DFT results

Formula  Space group  Theory  Single-crystal elastic constant C44 [GPa]  Poisson's ratio ν_H in the Hill approximation  Longitudinal acoustic velocity (polycrystalline average) [km s⁻¹]  S-wave velocity of the polycrystalline material [km s⁻¹]  Elastic Debye temperature θ_D [K]
TaIr3 intermetallic  I4/mmm  MACE-MPA-0 (machine-learned potential)  238.5  0.274  5.545  3.096  414.9